Crystal & Symmetry & System & Functional & Mean atomic volume [A^3/atom] \\
\hline
PtPdTe$_{2}$ & P$\bar{6}$m2 & 2/2 SL & PBEsol & 21 \\
CuNi & P-3m1 & 2 + 2 superlattice & EAM (force field) & 12 \\